We ran RPBE-D3//r²SCAN+rVV10 on Ti(NMe2)4 adsorbed on bare rutile TiO2(110) (coverage 0.87 per nm², reacted: split into TiC6H18N3 (on O and Ti) and C2H6N (on Ti), 1 Ti-N bond opened) (remark: not checked against measurements; depends on the slab's thickness; other products may be lower) and found that its reactive adsorption energy from the gas (negative if exothermic) is -2.94 eV.

When Si₂Cl₆ on a-HfO₂ with 6.7 F per nm² (coverage 0.84 per nm², reacted: split into Si2FCl5 (with F from the surface, on Hf) and Cl (on Hf), 1 Si-Cl bond opened) is calculated with HSE06-D3//r²SCAN+rVV10 (remark: not checked against measurements; one small patch, and a learned potential made the glass; the surface is metastable, as it has a lower form; other products may be lower), the reactive adsorption energy from the gas (negative if exothermic) is -1.48 eV.

We ran RPBE-D3//r²SCAN+rVV10 on Si2Cl6 adsorbed on GaN(0001), with OH on three in four of the top Ga atoms and H2O on the rest (coverage 0.95 per nm², reacted: split into Si2O2H2Cl4 (with H2O2 from the surface, unbound) and 2 × Cl (on Ga), 2 Si-Cl bonds opened) (remark: not checked against measurements; the slab has an unscreened polarization field; the surface is metastable, as it has a lower form; other products may be lower) and found that its reactive adsorption energy from the gas (negative if exothermic) is -1.88 eV.

We ran ωB97M-V//r²SCAN+rVV10 on ClF₃/Si(111):CH₃, with each top-layer Si bonded to a single CH₃ (coverage 0.87 per nm², reacted: split into FCl (unbound), CH3F (with CH3 from the surface, unbound) and F (on Si), 2 Cl-F bonds opened) (remark: not checked against measurements) and found that its reactive adsorption energy from the gas (negative if exothermic) is -5.01 eV.

When CF₂/α-Al₂O₃(11̄02) (clean surface) (coverage 0.82 per nm², reacted: split into CF (on Al and O) and F (on Al), 1 C-F bond opened) is calculated with RPBE-D3//r²SCAN+rVV10 (remark: not checked against measurements; other products may be lower), the reactive adsorption energy from the gas (negative if exothermic) is -3.42 eV.

We ran rev-vdW-DF2 on MoF₆ on the bare aluminum (111) surface (coverage 0.91 per nm², reacted: split into MoF4 (on Al) and 2 × F (on Al), 2 Mo-F bonds opened) (remark: the same calculation in r2SCAN+rVV10 missed its lab check; other products may be lower) and found that its reactive adsorption energy from the gas (negative if exothermic) is -3.92 eV.

When ZnEt2 adsorbed on Ge(100)-(2×1), with one SH and one H on each dimer, and every SH on the same side of the row (coverage 0.78 per nm², reacted: split into ZnC2H6S (with SH from the surface, unbound) and C2H5 (on Ge), 1 Zn-C bond opened) is calculated with rev-vdW-DF2//r²SCAN+rVV10 (remark: not checked against measurements; other products may be lower), the reactive adsorption energy from the gas (negative if exothermic) is -0.98 eV.

We ran rev-vdW-DF2//r²SCAN+rVV10 on SiHMe3 adsorbed on hydroxylated wurtzite ZnO(0001), with 5.6 bridging OH per nm² (coverage 0.92 per nm², reacted: split into SiC3H9 (on O) and H (on Zn), 1 Si-H bond opened) (remark: not checked against measurements; the slab has an unscreened polarization field; other products may be lower) and found that its reactive adsorption energy from the gas (negative if exothermic) is -1.49 eV.

When SiMe3Cl adsorbed on GaAs(110), with one OH on each top Ga and one H on each top As (coverage 0.74 per nm², reacted: split into SiC3H9 (on O) and Cl (on Ga), 1 Si-Cl bond opened) is calculated with HSE06-D3//r²SCAN+rVV10 (remark: not checked against measurements; the surface is metastable, as it has a lower form; other products may be lower), the reactive adsorption energy from the gas (negative if exothermic) is -1.50 eV.

When O₃/β-Si₃N₄(0001) with 6.0 nm⁻² Si–H and 6.0 nm⁻² NH (coverage 0.67 per nm², reacted: split into OH (with H from the surface, on Si), O (on Si) and O (on N), 2 O-O bonds opened) is calculated with HSE06-D3//r²SCAN+rVV10 (remark: not checked against measurements; other products may be lower), the reactive adsorption energy from the gas (negative if exothermic) is -4.25 eV.

When atomic N adsorbed on α-cristobalite SiO2(101) with 4.9 OCH3 per nm² (coverage 0.61 per nm², reacted: NH2 (with H2 from the surface, on C)) is calculated with ωB97M-V//r²SCAN+rVV10 (remark: not checked against measurements; other products may be lower), the reactive adsorption energy from the gas (negative if exothermic) is -3.28 eV.

We ran RPBE-D3//r²SCAN+rVV10 on ZrCp(NMe2)3 adsorbed on hydroxylated rutile SnO2(110), with 4.7 terminal OH and 4.7 bridging OH per nm² (coverage 0.78 per nm², reacted: ZrC11H24N3 (with H from the surface, on O)) (remark: not checked against measurements; depends on the slab's thickness; other products may be lower) and found that its reactive adsorption energy from the gas (negative if exothermic) is -1.47 eV.

When BF3 adsorbed on bare Ti(0001) (coverage 0.84 per nm², reacted: split into BF2 (on Ti) and F (on Ti), 1 B-F bond opened) is calculated with rev-vdW-DF2 (remark: the same calculation in r2SCAN+rVV10 missed its lab check; the program warned about an electronic state; other products may be lower), the reactive adsorption energy from the gas (negative if exothermic) is -2.48 eV.

We ran r²SCAN+rVV10 on the SiH₃Cl/monoclinic ZrO₂(1̄11) adsorption system, bare surface (coverage 0.75 per nm², reacted: split into SiH3 (on O) and Cl (on Zr), 1 Si-Cl bond opened) (remark: not checked against measurements; other products may be lower) and found that its reactive adsorption energy from the gas (negative if exothermic) is -2.32 eV.

When NF₃ adsorbate on a clean Cu₂O(111) substrate (coverage 0.81 per nm², reacted: split into NO (with O from the surface, unbound) and 3 × F (on Cu), 3 F-N bonds opened) is calculated with r²SCAN+rVV10 (remark: not checked against measurements; other products may be lower), the reactive adsorption energy from the gas (negative if exothermic) is -3.66 eV.